First-principles data

4H-silicon carbide, F–Ti complex (FC–TiSi), 4H polytype, charge 0, spin 1/2, on the hexagonal site of Si and the quasi-cubic site of C, about Cs symmetry, nucleus: Si with 4 C at 1.86 to 1.91 Å, 3.09 Å from the atom with the most spin, mean of 2 alike by PBEsol on HSE06 geometries → net spin on the atom (in its Voronoi cell) 0.013 electrons
surface step H2* → 2 H* over mixed Al/Co-terminated CoAl(110) carrying 7.7 CH3 per nm², supercell area of 0.91 nm² by optB88-vdW//rev-vdW-DF2 (remark: the same calculation in rev-vdW-DF2 missed its lab check on clean surfaces' barriers; the clean surface's value is doubtful; it binds differently on the clean surface) → energy of the transition state less that on the clean surface, both relative to the gas 1.18 eV
Si–Si bond rupture on H₂O attack in aqueous medium (silicon represented by the cluster Si(OH)3–SiH2F), associative mechanism, in pure water, 3 extra water molecules treated explicitly by ωB97M-V/C-PCM//B3LYP-D4 (remark: this method missed its lab check) → Gibbs energy of the reactant complex relative to the separated reactants (25 °C) 9.1 kJ/mol, Gibbs energy of the first transition state relative to the separated reactants (Si-O forms, 25 °C) 48.0 kJ/mol, Gibbs energy of the first intermediate relative to the separated reactants (adduct, 25 °C) 49.4 kJ/mol, Gibbs energy of the second transition state relative to the separated reactants (Si-Si breaks and H transfer, 25 °C) 104.0 kJ/mol, Gibbs energy of the second intermediate relative to the separated reactants (with the bond broken and a new group on the center, 25 °C) 70.4 kJ/mol, Gibbs energy of the third transition state relative to the separated reactants (3 H transfers, 25 °C) 72.3 kJ/mol
Si-N bond breaking by aqueous N(CH3)4⁺/OH⁻ etchant in the Si nitride model cluster Si(NHSiH3)(NH2)2-NH2, microsolvated by 3 additional H2O, c(preassociated etchant) = 1 mol/L, associative path by ωB97M-V/SMD//B3LYP-D4 (remark: this method missed its lab check; the change with temperature is unreliable; ωB97M-V's Si-N barriers are far below those from measured etch rates) → Gibbs energy barrier at 80 °C (largest rise from the reactants or any minimum reached first) 79.0 kJ/mol, log10 of the Eyring rate per bond in s⁻¹ (80 °C, 1 mol/L of preassociated etchant) 1.2
N vacancy near the pseudomorphic Al0.5Ga0.5N/GaN(0001) interface, 1.5 Å into Al0.5Ga0.5N from interface 2, N-face (000-1) GaN against Al0.5Ga0.5N, site bonded to 2 Al + 2 Ga by HSE06 (remark: one site in one model) → net spin moment (charge state 0) 1 μB, shortest distance across the vacancy, Al-Ga (charge state 0) 2.96 Å, largest Hirshfeld spin of one atom, on Ga (charge state 0) 0.24 μB
gallium phosphide (GaP), As on the Ga site (AsGa), spin-polarized, total moment 0 μB at charge state 0 and 1 μB at charge state -1 by HISS (remark: such barriers missed their lab check, and real ones can be far lower) → classical capture barrier from the configuration-coordinate curves (electron capture at charge 0) 0.07 eV
ruthenium aluminide (RuAl) in Pm-3m, Ti_Al-C_i pair, CsCl-structured host, 108-site supercell, separation 1.98 Å, disjoint first-neighbour shells, local environment of C: 1 Al, 4 Ru by r²SCAN → shortest C-Al distance 1.91 Å
Al3O3N glass, reaction Al-N + NH3 → Al-NH2 + H-N of one molecule with one Al-N bond, for cleavage of one typical Al–N bond of length 1.92 Å, Al center bound to 2 O and 2 N, departing N bound to 4 Al, angles at N of 100°, 101° and 113° to the bond by r2SCAN on r2SCAN+rVV10 geometries (remark: barely checked against measurements; a learned potential made the glass; other bonds change too; probably about 0.2 eV too low, to judge by coupled cluster on molecules; the search is unsure in glasses with a metal; includes a lasting rearrangement of the glass) → transition-state energy (relative to the free gas and the empty glass) 3.71 eV
an extra W atom in hydrogenated amorphous silicon carbonitride (SiCN:H) with 39% H, charge 0, mean over cells by r²SCAN (remark: not checked against measurements; the glass is a bond-switching model; charge or spin leaves the guest in some cells; an electronic state is unsure; a saddle is unconfirmed; a lower path may be missing) → barrier to migrate 10 Å from its lowest site 6.63 eV
OH-terminated α-cristobalite SiO2(101) with 4.9 single Si-OH groups per nm², band of the symmetric C-H stretch of CH3 bonded to O (2 modes per cell) at the reacting site after the step O-Hf(OMe)3* → O-HfH(OMe)2* + H2C=O (earlier: Hf(OMe)4 monomer binds at O-H and loses OMe as MeOH), 1.6 nm² surface cell by r2SCAN+rVV10 (remark: such values missed their lab check in r2SCAN+rVV10; the product may have lower forms) → harmonic wavenumber (intensity-weighted mean) 2994 cm-1, anharmonic wavenumber (Morse estimate) 2862 cm-1, harmonic wavenumber with D in place of H 2143 cm-1
Ti-for-W substitution at the coincidence interface of Si-terminated 3C-SiC(111) on tetragonal WSi2(110), area per solute 0.71 nm², supercell with 4:9 surface cells, rotation angle 0.2°, in-plane strains in SiC of -1.7% and -2.5% by r²SCAN (remark: this method missed its lab check; an idealized interface, with no sites tried inside the SiC; includes a transfer of charge that parted faces wouldn't have) → Rice-Wang change in the work of separation per solute atom (negative if embrittling) (solute on the SiC fracture surface) 1.48 eV, change in the work of separation per area (solute on the SiC fracture surface) 0.33 J/m²
wurtzite ZnO with Li on 16.7% of the cation sites and Al on 16.7% of the cation sites, stress-free, one quasi-random Zn32Li8Al8O48 cell, uniform polarization reversal through the layered hexagonal structure by HSE06 on r2SCAN+rVV10 geometries (remark: not checked against measurements) → switching barrier 84.4 meV per formula unit
Ge monovacancy near the interface between HfO2 and Ge(001), at a depth of 4.7 Å in the Ge from interface 1, between its upper (001) surface and HfO2, site bound to 4 Ge by HSE06 (remark: one site in one model) → net spin moment (charge state 0) 0.00 μB, shortest distance across the vacancy, Ge-Ge (charge state 0) 3.19 Å
reaction 7 Al(CH3CH(CH2)CH3)3(g) + 2 Ni(CH2CHCH2)Cp(g) → Ni2Al3(s) + 2 Al(CH3CH(CH2)CH3)2(CH2CHCH2)(g) + 2 AlCp(g) + 17 CH3C(CH2)CH3(g) + 17/2 H2(g) by rev-vdW-DF2 (remark: this method missed its lab check, putting depositions too far uphill) → electronic reaction energy 9.02 eV, reaction free energy with each gas at 1 bar (200 °C) -7.78 eV, reaction free energy with each gas at 1 bar (300 °C) -10.77 eV, reaction free energy with each gas at 1 bar (400 °C) -13.76 eV
2H-MoTe2 (P63/mmc) with Tc on 4.17% of the Mo sites (5.4×10²⁰ cm⁻³), bulk layered crystal, periodic array of neutral dopants, at the undoped r2SCAN+rVV10 lattice, site symmetry mm2, no spin-orbit coupling by TASK on r2SCAN+rVV10 geometries (remark: not checked against measurements; another form is close in energy, and other methods may prefer it) → shift on doping of the lowest level into which the conduction band edge splits (majority spin) -0.086 eV, spectral weight of the lowest level into which the conduction band edge splits (majority spin) 54 %, shift on doping of the second-lowest level into which the conduction band edge splits (majority spin) 0.054 eV, spectral weight of the second-lowest level into which the conduction band edge splits (majority spin) 23 %
S diffusion into the Si-terminated CoSi2(111) surface, S areal density 2.0 nm⁻², from the energetically preferred site in the top 2.58 Å to that 2.58–5.16 Å below the surface by BEEF-vdW on rescaled rev-vdW-DF2 geometries (remark: not checked against measurements; the thin clean slab is slightly more stable with its upper planes slid; metastable, as a structure with a displaced host atom lies over 1 eV lower; the saddle leads to a state with a displaced host atom; not the effective barrier, as the route passes a lower minimum that would trap the atom) → energy of the saddle point relative to the starting site (without zero-point energy) 0.11 eV
OH-terminated β-Ga2O3(010) with 5.8 terminal and 5.8 bridging hydroxyls per nm², C atom (bonded to H and 2 O) of intact adsorbed HCOOH, at a coverage of 0.73/nm² by PBEsol ΔSCF on r2SCAN+rVV10 geometries (remark: its lab check passed, but had no case like this; partly dissociated, with a bond stretched by over 18%; at best metastable, as a reacted form is lower; less sure, as electrons probably drifted into a level that the hole pulls down) → core-level C 1s binding energy (from the vacuum level of the adsorbate-free surface, calibrated to one measured line) 294.10 eV
MoSi2 in I4/mmm, interstitial F, most stable site, F taken from F2 gas by PBEsol on rescaled r2SCAN geometries (remark: not checked against measurements) → solution energy (without zero-point energy) 2.53 eV, solution energy (with zero-point energy from r2SCAN) 2.57 eV
SiH3CH3 adsorbate on tetragonal WSi2(112) (Si termination) precovered with CO at 9.6 nm⁻², supercell area of 1.24 nm² by rev-vdW-DF2 (remark: the surface itself rearranges; the layer rearranges into a lower form than its reference; the layer has a lower arrangement that the search missed; the search may have missed a lower arrangement of the layer; may include a further rebuilding of the surface; the layer is metastable) → C-H bond length within the adsorbate 1.10 Å, C-Si bond length within the adsorbate 1.87 Å, longest Si-H bond length within the adsorbate 1.54 Å
intermediate in the gas-phase ligand-exchange reaction TaI5 + BCl3 → TaClI4 + BCl2I, spin singlet, original and newly formed bonds coexisting by ωB97X-D3(BJ) → entropy at 298 K and 1 bar relative to the separated reactants -161.5 J/(mol K), total Hirshfeld charge on the first reactant's atoms 0.18 e
an extra Mg atom in amorphous HfO2, Fermi level at mid-gap by r²SCAN (remark: not checked against measurements; a learned potential made the glass) → most stable charge state 2 e
h-BN-like ZnO with 4.17% Sn and 4.17% compensating vacancies on the cation sublattice, constrained to be planar, cell and ions relaxed to zero stress, single Zn44Sn2O48 SQS cell by GGA-PBEsol (remark: not checked against measurements) → lattice constant a 3.418 Å, lattice constant c 4.511 Å
unsupported 6-cation-layer (001) slab cleaved from ferroelectric o-HfO2 (Pca21), polar direction c, O → 2 F exchanges at a density of 1 per 26 Å² per surface, face signs follow the as-cut polarization by PBEsol on r2SCAN+rVV10 geometries (remark: not checked against measurements; the film left that phase as it relaxed, and what it became depends on the search; rough, as the bare film leaves this phase) → energy change from the bare film (per O replaced by 2 F, taking up HF and giving off H2O, negative if favorable) -2.625 eV
diffusion of the pair of substitutional S and a vacancy on Si sites along the coincidence interface of Si-terminated CoSi2(111) with Si-terminated 3C-SiC(111), lattices matched 9:13 by surface cells, in-plane rotation 13.9°, SiC lattice strained to fit by 1.5% and 1.5% by GGA-PBEsol (remark: the same calculation in r2SCAN missed its lab check; an idealized interface) → migration barrier (along [-101]) 2.64 eV, migration barrier (along [1-21]) 2.64 eV, migration barrier in the easiest direction minus the bulk's 0.78 eV, migration barrier in the easiest direction minus the bulk's, plus the segregation energy -0.85 eV